Computed values

Crystal  Space group  Case  Method  Remark  Result
orthorhombic Sc3GaAl2N6  Amm2, No. 38  (100)-plane biaxial strain: +2.4%, cell clamped out of plane  DFT-PBEsol  -  m_h* (harmonic average over directions) 0.402 m0; strain-induced change in total energy 16.51 meV/atom; mean biaxial stress (tension positive) 9.130 GPa
cubic sodium bismuthide  -  -  PET-OMat-S (machine-learned potential)  -  G_Hill 7.61 GPa; E_VRH 20.11 GPa; elastic tensor component C11 20.69 GPa; elastic tensor component C12 17.83 GPa; elastic tensor component C44 19.07 GPa; VRH Poisson's ratio 0.322
GeBiSbTe4  -  atomically thin sheet, in-plane ε_xx = ε_yy = +0.5%  DFT (LDA)  doubtful  IP 5.50 eV
cubic In2NiAg  F-43m, No. 216  -  DFT-r2SCAN  doubtful: the cell is unstable against strain in DFT  elastic tensor component C11 70.69 GPa; elastic tensor component C12 98.11 GPa; elastic tensor component C44 15.51 GPa
orthorhombic HfPtSi  Pnma, No. 62  uniaxial strain ∥ [001]: -1.5%  DFT-PBEsol  -  longest Si–X distance (X = first-shell neighbor) 2.821 angstrom; average strain perpendicular to the loading direction 0.460 %
Y2GaPb2As  Amm2  -  DFT-PBE  -  D_calc 7.900 g/cm^3; mean NN distance 2.996 angstrom; a-axis length 6.302 angstrom; b-axis length 4.521 angstrom; unit-cell edge length c 10.87 angstrom; mean Pb-site bond distance (CN = 10) 3.254 angstrom
orthorhombic ordered In0.5Ga0.5Te  I222, No. 23  +1% biaxial strain parallel to (010)  DFT-PBEsol  -  cell volume per atom 28.9 Å3/atom
CuPt-ordered Ga0.5Al0.5As  R3m, No. 160  -  DFT-PBE  -  a-axis length 4.061 angstrom; unit-cell edge length c 19.89 angstrom; D_calc 4.325 g/cm^3; mean NN distance 2.484 angstrom
monoclinic ordered Mg0.375Zn0.625Te  Pm, No. 6  -  DFT-r2SCAN  -  cell volume per atom 30.4 Å3/atom
AsTaF8  Cmmm  -  PBE+D3(BJ)  -  cell volume per atom 15.3 Å3/atom
tetragonal silver antimony selenide  P4/mmm, No. 123  uniaxial strain ∥ [110]: +0.75%  PET-OMat-S (machine-learned potential)  -  strain-induced change in total energy 0.310 meV/atom; stress along the uniaxial loading direction (positive for tension) 0.568 GPa
cubic ordered SnSe0.75S0.25  Pm-3m, No. 221  -  DFT-PBE  -  G_Hill 28.74 GPa; E_VRH 72.68 GPa; elastic tensor component C11 124.4 GPa; elastic tensor component C12 14.89 GPa; elastic tensor component C44 18.10 GPa; VRH Poisson's ratio 0.264